First-principles data

DFT (r2SCAN) predicts that the (010) surface of Tl5Cl3Br2 [C2/m] (6.6 Å film) has an ionization energy of 5.77 eV.
hybrid DFT (HSE06) predicts that the (11-20) AlGaSe3 surface [No. 161] (film thickness 6.4 Å) (remark: doubtful: the cells may differ in a second way, such as a distortion that only some of them made, so their differences needn't come from the stated change) has an ionization energy of 6.23 eV.
hybrid DFT (HSE06) gives the (010) ordered Cd0.4Zn0.6Se0.4Te0.6 surface [No. 8] (film thickness 4.3 Å) an ionization energy of 6.05 eV.
HISS gives the (010) SnPbSSe surface [No. 8] (film thickness 8.5 Å) an ionization energy of 5.73 eV.
BEEF-vdW gives the (100) surface of AcHO2 [P21/m] (13.0 Å film) an ionization energy of 4.76 eV.
r2SCAN+D3(BJ) gives the (100) Zn2MgS2Se surface [No. 44] (film thickness 3.9 Å) an ionization energy of 6.35 eV.
rMS-RPBEl predicts that the (101) surface of CsHS [I4/m] (12.0 Å film) has an ionization energy of 4.31 eV.
WC gives the (100) Al2CaSe4 surface [No. 97] (film thickness 14.9 Å) an ionization energy of 6.14 eV.
vdW-DF3-opt1 gives a sheet of In2Ga4Te3S3 [Cm] (1 layer) (remark: doubtful) an ionization energy of 5.69 eV.
hybrid DFT (HSE06) gives the (100) stannite-type HgCu2GeTe4 surface (film thickness 9.2 Å) an ionization energy of 5.14 eV.
r2SCAN+D3(BJ)-ATM predicts that the (110) AlBiTe3 surface [No. 11] (film thickness 11.1 Å) has an ionization energy of 5.63 eV.
r2SCAN+rVV10 gives the (001) TaTiO4 surface [No. 13] (film thickness 10.0 Å) an ionization energy of 3.85 eV.
HSE03 gives the (110) ordered PbS0.5Se0.5 surface [No. 129] (film thickness 12.3 Å) an ionization energy of 4.70 eV.
SOGGA gives the (100) surface of Na2TlPS4 [I-42m] (10.6 Å film) an ionization energy of 5.47 eV.
rVV10 gives a freestanding sheet of ZnSn2O3 [No. 31] (1L nanosheet) an ionization energy of 5.44 eV.
hybrid DFT (HSE06) gives the (110) Cd2OSe surface [No. 36] (film thickness 3.6 Å) an ionization energy of 6.49 eV.